Calculated properties

HfGeSe (P4/nmm), (100) surface, 14.7 Å film by r²SCAN -> average nearest-neighbour interatomic distance 2.690 angstrom, z_max − z_min of the slab's atomic positions 13.25 angstrom, shortest interatomic distance 2.603 angstrom
Bi1 La3 N1 P1 (P2₁/m, #11), neutral vacancy on the La sublattice (5-fold site), relative to the pure elements, supercell of 24 atoms by LDA (remark: doubtful: it includes the strain energy of another functional's geometry) -> E_f 5.05 eV
WNi3 (I4/mmm), (100) surface, 8.9 Å film by r²SCAN -> γ_surf 2.99 J/m^2
Au1 Nb6 Rh1 (Pm3̄, #200), Pt replacing Au, 1 out of 4 by HSE06 (remark: doubtful: it includes the strain energy of another functional's geometry) -> substitution energy -1.54 eV
Ba4IrCuZn2 (P-6m2), (11-20) surface, 11.1 Å film by HSE06 -> DOS near EF (about ±0.2 eV) 0.512 states/eV per atom
Ag5 S1 Se2 (Imm2, #44) by PBEsol (remark: without LO-TO splitting) -> highest phonon wavenumber at q = 0 (without LO–TO splitting) 255 cm⁻¹
(101̄0)-oriented Cd1 Mg1 Se3 Zn1 surface (P6₃mc, #186), thickness t = 7.2 Å by HSE06 -> average nearest-neighbour interatomic distance 2.487 angstrom, z_max − z_min of the slab's atomic positions 5.487 angstrom, shortest interatomic distance 2.349 angstrom
Ga4 S1 Se3 Te2 (Cm, #8) by PBEsol -> transverse elastic wave velocity in the polycrystal 1.874 km/s, elastic-constant Debye temperature TD 204.8 K
(100)-oriented Ga2 La1 Pd1 Si1 surface (Imm2, #44), thickness t = 4.2 Å by r2SCAN+SOC -> γ_surf 1.22 J/m^2
La3TiPd12 (P4/mmm), neutral Pd vacancy (site 3 of 5), 32-atom cell, from the pure elements by AM05 (remark: doubtful: it includes the strain energy of another functional's geometry) -> E_f 1.68 eV
Pd2MnTe4 (I41/amd), Sb substituting for Te, 1 in 16 by HSE06 -> DOS near EF (about ±0.4 eV) 0.462 states/eV per atom, spin polarization near EF -16.39 %, total spin magnetic moment of the cell 15.3 μB, largest local magnetic moment (spin contribution) 4.487 μB
Ca3Pd2Ga3Ge (P-62m), (10-10) surface, 18.8 Å film by r2SCAN+SOC -> electron work function 2.81 eV
CaPbAg2Bi2 (Cm) by HSE06 (remark: doubtful: it includes the strain energy of another functional's geometry) -> mixing energy relative to CaAgBi and PbAgBi in the P63mc structure 11.11 meV atom⁻¹
rhombohedral BiAlO3 (R3c), Nb substituting for Bi, 1 in 8 by r²SCAN (remark: doubtful) -> largest local magnetic moment (spin contribution) 1.149 μB
Cu1 Ir1 Ti4 (P4/mmm, #123) by PBEsol -> compression modulus 161 GPa
(001)-oriented Ge1 Ni1 V1 surface (P2₁/m, #11), thickness t = 13.4 Å by TM -> electron work function 4.48 eV
Ca1 N4 Zr3 (P6₃/mmc, #194), neutral vacancy on the Zr sublattice (site 2 of 2), relative to the pure elements, supercell of 48 atoms by BEEF-vdW (remark: doubtful: it includes the strain energy of another functional's geometry) -> E_f 4.21 eV
(112̄0)-oriented F6 In1 Zn1 surface (R3̄, #148), thickness t = 10.5 Å by r2SCAN+rVV10+SOC -> computed VBM–CBM gap 0.00 eV
Ca5 F2 N4 Nb1 (Amm2, #38), Bi replacing Nb, 1 out of 4 by HSE06 (remark: doubtful: it includes the strain energy of another functional's geometry) -> substitution energy 5.47 eV
Co3 Ge1 U2 (P6₃/mmc, #194) by AM05 -> net spin moment 0.00 μB/atom
Zr8C4O3 (C2/m), neutral Zr vacancy (next to 3 C and 2 O), 30-atom cell, from the pure elements by PBEsol -> E_f 4.02 eV
ordered Hf₀.₈₇₅Ti₀.₁₂₅C (P4/mmm, #123), P replacing C (site 1 of 4), 1 out of 16 by rev-vdW-DF2 -> DOS near EF (about ±0.4 eV) 0.154 states/eV per atom
(100)-oriented Pt7 Sn3 surface (C2/m, #12), thickness t = 22.8 Å by N12 -> electron work function 4.18 eV
Al4Hf2ZrC6 (R3m) by HSE03 -> DOS near EF (about ±0.4 eV) 0.097 states/eV per atom
Ti3Co2Cu (P-3m1), (10-10) surface, 3.6 Å film by r²SCAN (remark: doubtful) -> DOS near EF (about ±0.2 eV) 0.836 states/eV per atom, spin polarization near EF 20.24 %, largest local magnetic moment (spin contribution) 0.820 μB
(101)-oriented Ge1 Hf1 Ta1 surface (P4/nmm, #129), thickness t = 10.2 Å by HSE06 -> electron work function 3.50 eV
ZnTiN2 (I-42d), neutral F interstitial, 40-atom cell by DD-RSH-CAM (remark: doubtful) -> total spin magnetic moment of the cell 1 μB
Zr5Ga3O (P63/mcm), Sn substituting for Zr (17-fold site), 1 in 20 by r2SCAN+SOC (remark: doubtful: it includes the strain energy of another functional's geometry) -> substitution energy 1.93 eV
VNbO4 (Pmma), neutral V interstitial, 24-atom cell, from the pure elements by r²SCAN -> E_f 2.23 eV
C1 In2 La6 O1 (Fm3̄m, #225), Cl replacing C, 1 out of 4 by r2SCAN+SOC (remark: doubtful) -> substitution energy -1.94 eV
As1 C2 P1 Ti4 (P6̄m2, #187) by v2-sregTM -> DOS near EF (about ±0.2 eV) 0.638 states/eV per atom
Al1 As3 Ga5 Sb3 (Pm, #6), Zn replacing Ga (site 3 of 5), 1 out of 10 by HSE06 -> computed energy gap between occupied and unoccupied states 0.000 eV